Simulation summary

RPBE on r2SCAN geometries predicts that silver in place of an tungsten atom in amorphous W50Si20N30 (mean over sites) (remark: not checked against measurements; a learned potential made the glass; some hops end in hardly any well; only 2 sites gave a value; sites were chosen for an easy hop of the host's atom) has an energy barrier for hopping into an adjacent W vacancy of 0.28 eV.
PBEsol on HSE06 geometries gives the C(O)-Sr(Zr) complex in m-ZrO2 (charge -1, spin 1/2, on the O site with 3 Zr at a mean 2.09 Å, about C1 symmetry, nucleus: O with 4 Zr at 2.13 to 2.27 Å, 2.71 Å from the atom with the most spin) a ¹⁷O Fermi contact term of -4.56 MHz, a uniaxial hyperfine constant b of the oxygen-17 nucleus (A∥ = a + 2b) of -1.93 MHz, a ¹⁷O quadrupole coupling constant of -0.81 MHz and a spin-up minus spin-down electron count in the atom's Voronoi cell of 0.014 electrons.
PBEsol predicts that the band of the O-H stretch of weakly hydrogen-bonded OH bonded to Hf and Si (one mode per cell) at the reacting site after the step O-H* + O-Hf(OMe)3* → (O)2Hf(OMe)2* + MeOH (earlier: Hf(OMe)4 monomer binds at O-H and loses OMe as MeOH) on amorphous SiO2 surface model (OH coverage = 4.1 nm⁻²) (1.5 nm² cell) (remark: one small patch, and a learned potential made the glass; the product may have lower forms) has a bond length averaged over the stretching bonds of 0.980 Å.
TASK predicts that N on Si's site near the interface of pseudomorphic Si0.75Ge0.25 on Si(001) (7.2 Å into the Si from interface 1) (remark: one site in one model; shallow levels aren't counted) has a lowest-energy charge state with the Fermi level at the Si0.75Ge0.25 valence band edge of 0.00 e and a favored charge state under n-type-limit conditions, EF = EC of Si0.75Ge0.25 of -1 e.
PBEsol on rescaled r2SCAN geometries gives an unsupported (10-10) film with a thickness of 0.42 nm, made of Ni2Al3 (P-3m1, #164) (4 atomic layers, both faces Al-terminated) a density of states at the Fermi level of 0.294 states/(eV atom).
optB88-vdW//rev-vdW-DF2 gives IrF6 adsorbed on Si-terminated IrSi(011) (axes b < a < c) precovered with 7.6 CH3 per nm² (1.57 nm² cell) (remark: the same calculation in rev-vdW-DF2 missed its lab check on clean surfaces; the layer rearranges into a higher form than its reference, and a lower one may exist; it may split as it lands) a coverage-induced change in adsorption energy from the clean surface (positive if weaker) of 1.44 eV.
LAK with a full core hole on r2SCAN geometries predicts that an O atom (neighbours Ga at 1.81 Å (which has 4 O), Ga at 1.82 Å (4 O), Zn at 2.03 Å (5 O)) in a-GaZnO (Ga:Zn = 1:1) (defect-free, quenched sample 5, 1 eV broadening, energy scale calibrated to ZnO's measured peak) (remark: such values missed their lab check; a learned potential made the glass) has an O K-edge XANES onset energy at σ = 0.25 Mb of 532.67 eV, a normalized first moment of the O K-edge XAS spectrum over 528–548 eV of 538.93 eV and an O K-edge XAS peak position (only peak) of 536.4 eV.
rev-vdW-DF2 predicts that Mo(NH)Br4*-to-Mo(HBr)NBr3* conversion on Mo/N-terminated beta-Mo2N(001) (remark: this method missed its lab check; no saddle was found on the path) has an energy barrier of the proposed pathway from the adsorbed reactant of 1.68 eV.
PBEsol on r2SCAN+rVV10 geometries predicts that (001)-oriented polar orthorhombic Hf0.5Zr0.5O2 (space group Pca2_1) between short-circuited (110)-oriented molybdenum electrodes (8 cation planes thick, ordered alloy, bcc Mo strained to fit the film, abrupt single-domain model, polarization counted from cubic fluorite, with Sr in place of all the outermost cations and 1 O removed for each outermost cation at its top interface) (remark: not checked against measurements) has a difference in average electron barrier height of the two interfaces (polarization up minus down) of 0.37 eV and a ΔE (Pup state minus P_down state) of -0.23 J m⁻².
r2SCAN with a full core hole gives an O atom (of a hydroxyl; neighbours Zn at 2.18 Å (which has 5 O), In at 2.24 Å (5 O), In at 2.25 Å (5 O); H at 0.986 Å; 0.99 Å from the defect) at interstitial H (charge +1; as a hydroxyl; nearest metals Zn at 2.3 Å, Zn at 2.3 Å, Zn at 2.6 Å, In at 2.6 Å and In at 2.8 Å) in a-InZnO (In:Zn = 1:1) (remark: such values missed their lab check; a learned potential made the glass) an O K-edge XANES onset shift (same atom, with defect minus without) of 1.66 eV and a shift of the intensity-weighted mean energy of the O K-edge absorption vs. the same atom with the defect absent of 1.10 eV.
r2SCAN gives a Ga atom (bonded to 5 O; 3.78 Å from the defect) at an O vacancy holding one H (charge -1; as H on metal; the missing O was bonded to 1 In and 2 Ga; nearest metals Ga at 1.3 Å, Ga at 1.8 Å, In at 2.4 Å, Ga at 3.1 Å and Ga at 3.6 Å) in amorphous In-Ga oxide (In:Ga = 1:5) (remark: not checked against measurements; a learned potential made the glass; the structure isn't a minimum in HSE06; it may ionize in a larger cell; metals trap two of the electrons, and in HSE06 such forms are almost never as stable as charge +1; without the cell's charged background, about 0.2 eV higher per unit of positive charge; with the core hole its sign may differ) a Ga 1s binding energy shift without final-state effects, relative to the Ga average in the defect-free film of -0.50 eV and an initial-state Ga 1s core-level binding energy shift relative to the same atom in the defect-free structure of -0.06 eV.
rev-vdW-DF2 predicts that the CH3CH(CH3)O adsorbate on the Si/Ti-terminated Ti5Si3(0001) facet (remark: the program warned about an electronic state) has a Bader charge on the adsorbate (net) of -0.71 e, an adsorption-induced work function change at a coverage of one adsorbate per 1.44 nm² of -0.67 eV and a highest adsorbate normal-mode frequency (harmonic approximation) of 3012 cm^-1.